Simulation summary

gaseous Pt(PMe3), name: (trimethylphosphine)platinum by binary-encounter-Bethe (BEB) theory on G0W0 levels//ωB97X-D3(BJ) (remark: not checked against measurements) → kiz (Maxwellian, Te = 2 eV) 2.4e-15 m³/s, kiz (Maxwellian, Te = 3 eV) 1.2e-14 m³/s, kiz (Maxwellian, Te = 5 eV) 5.4e-14 m³/s, kiz (Maxwellian, Te = 10 eV) 2.1e-13 m³/s
gaseous [InF3]2, name: indium trifluoride dimer by binary-encounter-Bethe (BEB) theory on G0W0 levels//ωB97X-D3(BJ) (remark: not checked against measurements) → kiz (Maxwellian, Te = 2 eV) 4e-17 m³/s, kiz (Maxwellian, Te = 3 eV) 6.6e-16 m³/s, kiz (Maxwellian, Te = 5 eV) 7.4e-15 m³/s, kiz (Maxwellian, Te = 10 eV) 5.8e-14 m³/s
gaseous CrS, name: chromium monosulfide by binary-encounter-Bethe (BEB) theory on Hartree-Fock orbitals with an ωB97M-V threshold (remark: not checked against measurements; its ionization threshold is unsure; spin-contaminated) → kiz (Maxwellian, Te = 2 eV) 7.6e-16 m³/s, kiz (Maxwellian, Te = 3 eV) 4.2e-15 m³/s
gaseous Mo(NCMe)2, name: bis(acetonitrile)molybdenum by binary-encounter-Bethe (BEB) theory on G0W0 levels//ωB97X-D3(BJ) (remark: not checked against measurements) → kiz (Maxwellian, Te = 2 eV) 1.1e-15 m³/s, kiz (Maxwellian, Te = 3 eV) 6.8e-15 m³/s, kiz (Maxwellian, Te = 5 eV) 3.5e-14 m³/s, kiz (Maxwellian, Te = 10 eV) 1.6e-13 m³/s
gaseous InMe(dmae), name: (2-dimethylaminoethoxo)(methyl)indium by binary-encounter-Bethe (BEB) theory on G0W0 levels//ωB97X-D3(BJ) (remark: not checked against measurements) → kiz (Maxwellian, Te = 2 eV) 1.2e-15 m³/s, kiz (Maxwellian, Te = 3 eV) 6.7e-15 m³/s, kiz (Maxwellian, Te = 5 eV) 3.6e-14 m³/s, kiz (Maxwellian, Te = 10 eV) 1.7e-13 m³/s
gaseous SbF5, name: antimony pentafluoride by binary-encounter-Bethe (BEB) theory on Hartree-Fock orbitals with an ωB97M-V threshold (remark: not checked against measurements; its ionization threshold is unsure) → kiz (Maxwellian, Te = 2 eV) 7.1e-18 m³/s, kiz (Maxwellian, Te = 3 eV) 1.6e-16 m³/s, kiz (Maxwellian, Te = 5 eV) 2.5e-15 m³/s
gaseous Al(iPr)Cl2, name: dichloro(isopropyl)aluminium by binary-encounter-Bethe (BEB) theory on G0W0 levels//ωB97X-D3(BJ) (remark: not checked against measurements) → kiz (Maxwellian, Te = 2 eV) 3.2e-16 m³/s, kiz (Maxwellian, Te = 3 eV) 3.1e-15 m³/s, kiz (Maxwellian, Te = 5 eV) 2.3e-14 m³/s, kiz (Maxwellian, Te = 10 eV) 1.3e-13 m³/s
gaseous ZrCl3(OPh), name: trichloro(phenoxo)zirconium by binary-encounter-Bethe (BEB) theory on G0W0 levels//ωB97X-D3(BJ) (remark: not checked against measurements) → kiz (Maxwellian, Te = 2 eV) 6.8e-16 m³/s, kiz (Maxwellian, Te = 3 eV) 5.7e-15 m³/s, kiz (Maxwellian, Te = 5 eV) 3.9e-14 m³/s, kiz (Maxwellian, Te = 10 eV) 2e-13 m³/s